DD-r2SCAN predicts that a carbon-for-oxygen substitution in baddeleyite-type hafnium(IV) oxide (3-fold Hf-coordinated O site, mean distance 2.08 Å, total magnetic moment 0 μB for q = +6 and 1 μB for q = +5) (remark: it has rearranged away from the named sites; one charge is never the lowest (negative U); an unsure charge correction; the host also self-traps holes; such barriers missed their lab check, and real ones can be far lower) has a classical hole-capture energy barrier from the crossing of the configuration-coordinate curves, initial charge +5 of 0.09 eV and a Marcus barrier height for hole trapping at the defect with charge +5 of 0.13 eV.